First-principles data

[PET-OMat-S (machine-learned potential)] Mg14CuAl (P-6m2), neutral Mg vacancy (next to 12 Mg), 48-atom cell, from the pure elements: defect formation energy = 0.64 eV
[r²SCAN] HfWRuC (P-6m2), neutral Ru vacancy (next to 6 Hf and 6 Ru), 32-atom cell, from the pure elements: defect formation energy = 2.34 eV
[GGA-PBEsol] In3Ga3P2As4 (P3m1, trigonal), neutral Ga vacancy (V_Ga) (site 2 of 3), 48 atoms per supercell, pure elements as reference (remark: doubtful): defect formation energy = 2.92 eV
[SevenNet-0 (machine-learned potential)] MgZrRuRh (P4mm), neutral Ru-on-Mg antisite, 32-atom cell, from the pure elements: defect formation energy = 1.53 eV
[MS-PBEl] Ta3NbCo12 (P-6m2), neutral Co-on-Ta antisite (site 2 of 2), 48-atom cell, from the pure elements (remark: doubtful: it includes the strain energy of another functional's geometry): defect formation energy = 1.81 eV
[PET-OMat-S (machine-learned potential)] K2WCl4Br2 (I4/m, tetragonal), neutral Cu interstitial (Cu_i), 36 atoms per supercell, pure elements as reference: defect formation energy = 1.05 eV
[DFT-LDA] Tl2SeCl2Br4 (I4/m), neutral Se vacancy, 36-atom cell, from the pure elements (remark: doubtful: it includes the strain energy of another functional's geometry): defect formation energy = 3.05 eV
[SOGGA] cadmium mercury zinc sulfide Cd3Hg4ZnS8 (Pm, monoclinic), neutral S vacancy (V_S) (site 3 of 8), 32 atoms per supercell, pure elements as reference (remark: doubtful: it includes the strain energy of another functional's geometry): defect formation energy = 1.87 eV
[r²SCAN] titanium tantalum niobium carbide Ti2TaNbC4 (R-3m, rhombohedral), neutral Ti antisite on the Ta site (Ti_Ta), 32 atoms per supercell, pure elements as reference: defect formation energy = -0.67 eV
[SCAN+rVV10] hafnium nickel germanide Hf4NiGe (I422, tetragonal), neutral Ge antisite on the Ni site (Ge_Ni), 24 atoms per supercell, pure elements as reference (remark: doubtful: it includes the strain energy of another functional's geometry): defect formation energy = -1.43 eV
[r²SCAN+D3(BJ)] Ga8Se3S5 (P3m1, trigonal), neutral S vacancy (V_S) (site 3 of 5), 48 atoms per supercell, pure elements as reference: defect formation energy = 3.61 eV
[r²SCAN] La2Au7Al3 (P2/m), neutral Au vacancy (site 5 of 5), 24-atom cell, from the pure elements: defect formation energy = 1.07 eV
[optB86b-vdW] iron nickel germanide FeNi6Ge (P4/mmm, tetragonal), neutral Ni antisite on the Ge site (Ni_Ge), 32 atoms per supercell, pure elements as reference (remark: doubtful: it includes the strain energy of another functional's geometry): defect formation energy = 1.07 eV
[HSE] ZrTiZn4 (F-43m), neutral Zr vacancy, 24-atom cell, from the pure elements (remark: doubtful: it includes the strain energy of another functional's geometry): defect formation energy = 2.79 eV
[r²SCAN] GaAl3N4 (P-4m2), neutral N vacancy (next to 2 Al and 2 Ga), 32-atom cell, from the pure elements: defect formation energy = 5.07 eV
[r²SCAN] copper antimonide Cu8Sb (I4/mmm, tetragonal), neutral Cu vacancy (V_Cu) (next to 11 Cu and 1 Sb), 27-atom host supercell, Cu-rich regime: defect formation energy = 0.94 eV